We ran AM05 on Hf3ZrO (space group Pm-3m) and found that its D(E) averaged from about 0.4 eV below to about 0.4 eV above EF is 0.760 states/eV per atom.
We ran DFT (PBEsol) on CrMnTa2V2 (space group No. 99) and found that its D(E) averaged from about 0.4 eV below to about 0.4 eV above EF is 0.826 states/eV per atom and its formation energy referenced to the P4/mmm phases of V4CrMn and Ta4CrMn is 31.32 meV atom⁻¹.
We ran WC on a Pb_Ga center (next to 12 Ga) in Ga7Hf (space group No. 225) (substituted fraction x = 1/28) and found that its D(E) averaged from about 0.4 eV below to about 0.4 eV above EF is 0.469 states/eV per atom.
When a V_Nb^0 center in Al2Co4NbTi (space group No. 115) (cell size N_atoms = 32) is calculated with r2SCAN+rVV10, the D(E) averaged from about 0.4 eV below to about 0.4 eV above EF is 0.710 states/eV per atom.
We ran r2SCAN meta-GGA on Ir2Si2TaZr (space group No. 11) and found that its D(E) averaged from about 0.4 eV below to about 0.4 eV above EF is 0.445 states/eV per atom.
We ran r2SCAN meta-GGA on a S_P center in PRh4Si (space group No. 166) (substituted fraction x = 1/4) and found that its D(E) averaged from about 0.4 eV below to about 0.4 eV above EF is 0.456 states/eV per atom.
We ran r2SCAN meta-GGA on CoFeNi6Pt4 (space group No. 71) and found that its D(E) averaged from about 0.4 eV below to about 0.4 eV above EF is 0.795 states/eV per atom, its spin polarisation in the vicinity of the Fermi level is -62.11 %, its largest local magnetic moment (spin contribution) is 3.330 μ_B and its formation energy referenced to the Immm phases of FePt5Ni6 and FeCo5Ni6 is -30.67 meV atom⁻¹.
When a Bi_Si center (5-fold site) in Ca2GaPt7Si3 (space group No. 119) (substituted fraction x = 1/6) is calculated with DFT (PBEsol), the D(E) averaged from about 0.4 eV below to about 0.4 eV above EF is 0.329 states/eV per atom.
We ran r2SCAN+SOC on a Cu_Pt^0 center (next to 2 Cu and 10 Pt) in CuPt8 (space group No. 139) (cell size N_atoms = 27) and found that its D(E) averaged from about 0.4 eV below to about 0.4 eV above EF is 1.091 states/eV per atom.
We ran r2SCAN+SOC on a Zn_i^0 center in Se5Y6Zn (space group No. 12) (cell size N_atoms = 36) and found that its D(E) averaged from about 0.4 eV below to about 0.4 eV above EF is 0.368 states/eV per atom.
When a Te_i^0 center in Fe3GeTe2 (space group No. 194) (cell size N_atoms = 36) is calculated with r2SCAN+D3(BJ), the D(E) averaged from about 0.4 eV below to about 0.4 eV above EF is 0.473 states/eV per atom, the spin polarisation in the vicinity of the Fermi level is -9.04 %, the total magnetic moment per cell is 42.73 μ_B and the largest local magnetic moment (spin contribution) is 2.888 μ_B.
When a V_Ag^0 center (site 1 of 4) in Ag9AlZn2 (space group No. 123) (cell size N_atoms = 24) is calculated with r2SCAN meta-GGA (remark: doubtful), the D(E) averaged from about 0.4 eV below to about 0.4 eV above EF is 0.263 states/eV per atom.
When S3SeTaW (space group No. 6) is calculated with r2SCAN+D3(BJ), the D(E) averaged from about 0.4 eV below to about 0.4 eV above EF is 0.415 states/eV per atom.
We ran rMGGAC on purple plague (AuAl2) (space group Fm-3m) and found that its D(E) averaged from about 0.4 eV below to about 0.4 eV above EF is 0.287 states/eV per atom.
When Bi2NbSi2Zr (space group No. 99) is calculated with MS0, the D(E) averaged from about 0.4 eV below to about 0.4 eV above EF is 0.353 states/eV per atom.
We ran WC on a V_N^0 center in AsLaNZn (space group No. 186) (cell size N_atoms = 32) and found that its D(E) averaged from about 0.4 eV below to about 0.4 eV above EF is 0.612 states/eV per atom.
We ran rSCAN on a Ti_Si^0 center in RuSiTi (space group No. 62) (cell size N_atoms = 24) (remark: doubtful: the average over energy may be far from the value at the Fermi level itself, and can even change the other way) and found that its D(E) averaged from about 0.4 eV below to about 0.4 eV above EF is 0.559 states/eV per atom.
We ran r2SCAN meta-GGA on Ga6NTa10 (space group No. 162) (remark: doubtful: the average over energy may be far from the value at the Fermi level itself, and can even change the other way) and found that its D(E) averaged from about 0.4 eV below to about 0.4 eV above EF is 0.371 states/eV per atom.
We ran DFT (PBEsol) on a V_Ir^0 center (site 1 of 3) in Ir5Ru (space group No. 65) (cell size N_atoms = 36) and found that its D(E) averaged from about 0.4 eV below to about 0.4 eV above EF is 0.950 states/eV per atom.
We ran r2SCAN meta-GGA on a V_Ti^0 center (site 3 of 4) in N6NbTi4Zr (space group No. 156) (cell size N_atoms = 48) (remark: doubtful: the cells may differ in a second way, such as a distortion that only some of them made, so their differences needn't come from the stated change) and found that its D(E) averaged from about 0.4 eV below to about 0.4 eV above EF is 0.369 states/eV per atom.
When a Cl_Te center (site 2 of 3) in a sheet of Ta2Te3 (substituted fraction x = 1/18) is calculated with v2-sregTM, the D(E) averaged from about 0.4 eV below to about 0.4 eV above EF is 0.422 states/eV per atom.
When Ag substituting for Pd (site 1 of 3) in Pd2Au3Cu (space group C2/m) (1 in 12) is calculated with vdW-DF-cx, the D(E) averaged from about 0.4 eV below to about 0.4 eV above EF is 0.402 states/eV per atom.
We ran DFT (PBEsol) on AgAuTa4 (space group No. 1) (remark: doubtful: it relaxed to a cell whose proportions differ from the given one's by over 8%) and found that its D(E) averaged from about 0.4 eV below to about 0.4 eV above EF is 0.808 states/eV per atom and its formation energy referenced to the C2/m phases of Ta2Au and Ta2Ag is -1.717 meV atom⁻¹.
We ran r2SCAN meta-GGA on ordered NbMnRuAl0.75Ga0.25 (space group No. 215) and found that its D(E) averaged from about 0.4 eV below to about 0.4 eV above EF is 0.628 states/eV per atom, its spin polarisation in the vicinity of the Fermi level is -90.22 % and its largest local magnetic moment (spin contribution) is 1.238 μ_B.
When HfSe8TaZr2 (space group No. 12) is calculated with HSE06+D3(BJ), the D(E) averaged from about 0.4 eV below to about 0.4 eV above EF is 0.237 states/eV per atom.
We ran DFT-LDA on a nanosheet of GeSbTe3 and found that its D(E) averaged from about 0.4 eV below to about 0.4 eV above EF is 0.527 states/eV per atom.
When a V_Hf^0 center (site 1 of 4) in CHf6N7Zr2 (space group No. 47) (cell size N_atoms = 32) is calculated with DFT-LDA, the D(E) averaged from about 0.4 eV below to about 0.4 eV above EF is 0.249 states/eV per atom.
We ran HSE06 hybrid DFT on a neutral Pt vacancy in Pt4Pd5Ge4 (space group P-1) (26-atom cell) and found that its D(E) averaged from about 0.4 eV below to about 0.4 eV above EF is 0.256 states/eV per atom.
We ran OFR2 on a V_Au^0 center (next to 3 Au, 3 Ga, 3 In and 1 Sn) in Au3GaInSn (space group No. 11) (cell size N_atoms = 24) and found that its D(E) averaged from about 0.4 eV below to about 0.4 eV above EF is 0.357 states/eV per atom.
When Sn substituting for Si in LaPd2Al4Si (space group P4/nmm) (1 in 4) is calculated with HSE06 hybrid DFT, the D(E) averaged from about 0.4 eV below to about 0.4 eV above EF is 0.292 states/eV per atom.
We ran r2SCAN meta-GGA on a W_Co center in L12 Co3V (substituted fraction x = 1/24) and found that its D(E) averaged from about 0.4 eV below to about 0.4 eV above EF is 0.843 states/eV per atom.
We ran HSE06 hybrid DFT on a Sn_Ga center in AlGa2Ir3 (space group No. 123) (substituted fraction x = 1/8) (remark: doubtful: the average over energy may be far from the value at the Fermi level itself, and can even change the other way) and found that its D(E) averaged from about 0.4 eV below to about 0.4 eV above EF is 0.211 states/eV per atom.